DFT results

r2SCAN predicts that EuDy2S4 (Pnma) has an atomic volume of 24.0 Å³/atom.

r2SCAN gives tetragonal AgSc2 (No. 139) an atomic volume of 21.6 Å³/atom.

r2SCAN predicts that orthorhombic InSn5Sr2 (No. 71) has an atomic volume of 28.6 Å³/atom.

r2SCAN+U gives trigonal F6Fr2Ti (No. 164) an atomic volume of 19.6 Å³/atom.

r2SCAN predicts that hexagonal Sn3SrTi (No. 194) has an atomic volume of 26.6 Å³/atom.

r2SCAN+rVV10 gives Sb3SeI4Cl3 (P3m1) an atomic volume of 35.9 Å³/atom.

r2SCAN+rVV10 predicts that trigonal Br2Mg2S (No. 164) has an atomic volume of 22.7 Å³/atom.

r2SCAN+U+rVV10 predicts that monoclinic Cl3IMn (No. 14) has an atomic volume of 27.4 Å³/atom.

r2SCAN gives tetragonal NbPt9Sn2 (No. 123) an atomic volume of 16.1 Å³/atom.

r2SCAN predicts that tetragonal Ge2Sc3 (No. 127) has an atomic volume of 20.0 Å³/atom.

r2SCAN+rVV10 predicts that orthorhombic Cs5I2P2 (No. 64) has an atomic volume of 43.9 Å³/atom.

r2SCAN gives tetragonal MgO6RuTa (No. 102) an atomic volume of 11.1 Å³/atom.

r2SCAN+U predicts that monoclinic LiO12Pu3Tl2 (No. 12) has an atomic volume of 16.9 Å³/atom.

r2SCAN gives Na3In3SnS8 (R-3m) an atomic volume of 22.3 Å³/atom.

r2SCAN gives Hf5VRu4 (P4/mmm) an atomic volume of 17.2 Å³/atom.

r2SCAN+rVV10 gives orthorhombic BiSc2Te (No. 57) an atomic volume of 26.4 Å³/atom.